DFT (PBEsol) run on Y2Mn2O7 [Fd-3m, #227], (001) biaxial strain, ε = +0.75% finished: mass per unit volume = 5.497 g/cm^3, mean distance to the closest neighbouring atom = 1.973 Å, smallest first-neighbour distance of yttrium = 2.140 Å, longest Y bond length in the first coordination shell = 2.140 Å, out-of-plane strain ε_⊥ for the (001) orientation = -0.577 %